Calculated properties

According to HISS, interstitial H in amorphous In-Ga-Zn oxide (In:Ga:Zn = 5:1:6) (mean over sites) (remark: a learned potential made the glass; not checked against measurements; some of its traps are shallow in r2SCAN, and may ionise in a larger cell) has an energy of a hydroxyl group with two neighbouring trapped electrons, referenced to the hydride (net charge -1) of -0.35 eV.
At the r²SCAN level, grain-boundary H in fcc Ir, S11 (113)[11̄0] symmetric tilt boundary (one solute per 0.86 nm² of boundary area) (remark: not checked against measurements) shows a ΔE_FS, interstitial solute from bulk Ir to the cleaved surface, solute not relocated after cleavage (negative if bound) of -1.76 eV.
At the PBEsol level, the coincidence interface of tetragonal MoSi2(110) with TiN(001) (matched at 6:12 surface cells, rotated by 1.7°, TiN strained by 2.7% and -3.8%) (remark: the same calculation in r2SCAN missed its lab check; an idealized interface; the partner is strained, as a thick film wouldn't be) shows an interfacial work of adhesion of 1.33 J/m2.
At the r²SCAN level, a Zn atom (bonded to 5 O; 2.70 Å from the defect) at interstitial H (charge +1; as a hydroxyl; nearest metals Zn at 2.5 Å, Zn at 2.5 Å, Zn at 2.6 Å, Zn at 2.6 Å and Zn at 2.6 Å) in amorphous In-Zn mixed oxide with a molar In-to-Zn ratio of 1:3 (remark: not checked against measurements; a learned potential made the glass; includes a lasting rearrangement of the glass; without the cell's charged background, about 0.2 eV higher per unit of positive charge; with the core hole its sign may differ) shows an initial-state zinc 1s core-electron binding energy minus its mean value in the film without defects of 0.05 eV and a defect-induced initial-state shift in the Zn 1s binding energy of the same atom of 0.27 eV.
According to RPBE//rev-vdW-DF2, CH₂N* → CH₂* + N* on the Al-terminated θ-CuAl₂(001) surface has an activation energy from the adsorbed reactant of 1.10 eV.
At the transition-state theory on HSE06-D3(BJ)//r2SCAN+rVV10 level, the reaction O-H* + MoCl5 → O-MoCl4* + HCl at a full inhibitor layer of pyrrole (bound by pyrrole + OH* → C4H4N* + H2O; 2.7 per nm²) on non-crystalline Al₂O₃ with 7.2 surface OH groups per square nanometer (1.11 nm² supercell, gas pressure 10 Pa) (remark: not checked against measurements; from a constrained structure, not a true saddle; its electronic state is in doubt; one patch of a glass that a learned potential made; the slab has a lower form; the true top may be higher; with estimated vibrations) shows an Arrhenius activation energy for reaction from the adsorbed state (400 °C) of 0.72 eV, a base-10 logarithm of the unimolecular rate constant from the adsorbed state in s⁻¹ at 400 °C of 7.8 and a log10 of the fraction of impinging molecules that react at 400 °C of -0.1.
According to rev-vdW-DF2, an ordered monolayer of the alkyne C14H26 (Si-H* + R-C≡CH → Si-CH=CHR*, R = dodecyl) on H-capped Si(111) (every first-layer Si bearing a single H) (coverage 3.91 molecules nm⁻², 2 per surface cell) (remark: this kind of calculation missed its lab check; such changes were mostly too negative) has a WF shift vs. uncoated substrate (flat-band vacuum-level step) of -0.98 eV.
At the r2SCAN+rVV10 level, a single Sn adatom on 1L-MoS₂ (remark: functionals disagree on its spin) shows a closest S separation at the energetically most favourable adsorption site of 2.52 Å, a perpendicular height over the clean surface's highest atom, in the most favorable site of 2.51 Å, a Bader charge at the preferred adsorption site of 0.36 e and an adatom spin moment magnitude (Hirshfeld) at the preferred adsorption site of 1.28 μB.